{"compound": "a Ge vacancy near the interface of HfO2/SiO2 on Si0.75Ge0.25(001) strained to Si", "system": "1.7 Å into the Si0.75Ge0.25 from interface 4, the lower (001) face of Si0.75Ge0.25 against SiO2, at a site bonded to 4 Si", "method": "DFT-HSE06", "remark": "one site in one model; one charge is only metastable; the defect moves or rebonds away from this site; includes a wider rearrangement of the stack; this method missed its lab check; includes rebonding", "optical (vertical) defect level for charge +1 → 0, referenced to the valence band edge of Si0.75Ge0.25 [eV]": 0.47, "Franck-Condon relaxation energy in charge state 0 after the vertical transition from +1 [eV]": 1.52, "total mass-weighted displacement, +1/0 [amu^½ Å]": 10.8}
{"compound": "net deposition reaction Mo(PF3)6 (g) + 2 SiH3N(CH3)2 (g) -> MoSi2 (s) + 6 PF3 (g) + 2 CH3NCH2 (g) + 4 H2 (g)", "method": "ωB97M-V with measured sublimation enthalpies and rev-vdW-DF2's formation energy of the solid", "remark": "this method missed its lab check", "ΔH_r at 298 K [eV]": 3.36}
{"compound": "AuAl2", "space_group": "Fm-3m", "system": "Zr migration by the vacancy mechanism, on Al's site, paired with a vacancy of Al, rich limits set by the pure elements or spontaneous vacancies, ignoring other compounds", "method": "optB86b-vdW on r²SCAN geometries", "remark": "the same calculation in r2SCAN missed its lab check; diffusion in real samples may be far faster", "activation energy of diffusion with equilibrium vacancies, Au-rich [eV]": 1.76, "activation energy of diffusion with equilibrium vacancies, Al-rich [eV]": 2.42}
{"compound": "In-site P near the Al2O3/InP(001) interface with indium-terminated InP", "system": "interface 1, upper (001) surface of InP, cation-terminated, adjoining Al2O3: site 0.4 Å within InP, bonded to 3 O + 2 P", "method": "DFT-HSE06", "remark": "one site in one model; a metastable level; a charge may be bound only by the small cell; this method missed its lab check", "optical (vertical) defect level for charge +1 → 0, referenced to the valence band edge of InP [eV]": 1.09, "Franck-Condon relaxation energy in charge state 0 after the vertical transition from +1 [eV]": 0.54, "optical (vertical) defect level for charge 0 → +1, referenced to the valence band edge of InP [eV]": 0.14, "Franck-Condon relaxation energy in charge state +1 after the vertical transition from 0 [eV]": 0.42, "total mass-weighted displacement, +1/0 [amu^½ Å]": 4.5}
{"compound": "polar orthorhombic (Pca21) Hf0.75Zr0.25O2 with Ca on 3.12% of the cation sites and compensating vacancies on 1.56% of the O sites", "system": "stress-free, one quasi-random Hf23Zr8CaO63 cell", "method": "DFT-r2SCAN", "mean static dielectric constant at fixed strain": 22.5, "static k value along the long a-axis at fixed strain": 19.8, "ε_b at fixed strain (static)": 23.9, "ε_cc(0) at fixed strain, c being the polar axis": 23.8}
{"compound": "rutile (titania)", "system": "Mo substituting for Ti, charge -1, spin 3/2, about D2h symmetry, nucleus: Ti with 6 O at 1.92 to 2.00 Å, 3.56 Å from the atom with the most spin, mean of 4 alike", "method": "DFT-HSE06", "remark": "hardly checked against measurements for such a metal; much of the isotropic part may be the PAW potential's error; the orbital term is left out, and may be large", "A_iso(⁴⁷Ti) [MHz]": -0.62}
{"compound": "rutile-structured SnO2 (110) surface without adsorbates", "system": "etch step NF3(g) → 2 F (each on 1 Sn) + NF (on 1 O) (NF3 breaking its N-F bond), A_cell = 1.29 nm²", "method": "r²SCAN+rVV10", "remark": "sensitive to the slab's thickness", "barrier ZPE correction (referenced to the adsorbed initial state) [eV]": -0.01, "zero-point vibrational energy (ZPVE) contribution to the transition state energy relative to isolated reactants [eV]": 0.01, "zero-point energy correction to the adsorption energy prior to reaction [eV]": 0.02, "ZPE(product) − ZPE(separated reactants) [eV]": 0.00}
{"compound": "reaction Ru(cymene)(tmm)* → Ru(cyclo[C(C(CH3)2)CHCHC(CH3)CHCH])(tmm)* + H* on Ru(0001) precovered with 1.9 tmm per nm²", "system": "1.59 nm² cell, cymene: p-cymene, tmm: trimethylenemethane", "method": "harmonic transition-state theory on r²SCAN+rVV10//rev-vdW-DF2", "remark": "the same calculation in rev-vdW-DF2 missed its lab check on clean surfaces' barriers; the barrier may be too high, as the path starts above the reactants' lowest state; may be too fast, as any rise to the separated fragments isn't counted", "log₁₀ of the forward rate constant k_f (s⁻¹) at 200 °C": 6.6, "log₁₀ of the forward rate constant k_f (s⁻¹) at 300 °C": 7.5, "log₁₀ of the forward rate constant k_f (s⁻¹) at 400 °C": 8.2}